Simulation summary

According to a learned potential, quasi-harmonic to first order, on a structure that the potential relaxed and DFT didn't, O6Sn2Ti in P4_2/mnm, No. 136 has a thermal expansion coefficient along the c axis at 300 K from a machine-learned potential of 4.6 10⁻⁶/K.

According to r2SCAN, Ca2F2O2 in C2/m, No. 12 has a formation energy of -3.20 eV/atom.

According to r2SCAN+U, As6Cu11O26 in P-1, No. 2 has a calculated energy gap of 1.51 eV.

At the r2SCAN level, Heusler InMgNi2 in Fm-3m, No. 225 shows a density of 7.45 g/cm^3, an E_hull (compound itself excluded from the hull) of 16 meV/atom, a cohesive energy of 3.53 eV/atom and an electronic DOS g(EF) of 0.57 per eV per atom.